Computed values

We ran B2GP-PLYP-D3(BJ)//ωB97X-D3(BJ) on gaseous Cr(CO)4(N2)⁺ (quartet, cation of: tetracarbonyl(dinitrogen)chromium) (remark: a ground state's spin is unsure; spin-contaminated) and found that its ΔE_elec (doublet − quartet) is -0.19 eV.
We ran B2GP-PLYP-D3(BJ)//ωB97X-D3(BJ) on gaseous CoCp(PF3)⁺ (quartet, cation of: (cyclopentadienyl)(trifluorophosphine)cobalt) (remark: the doublet is spin-contaminated, so the true gap may differ much; a ground state's spin is unsure) and found that its ΔE_elec (doublet − quartet) is 0.10 eV.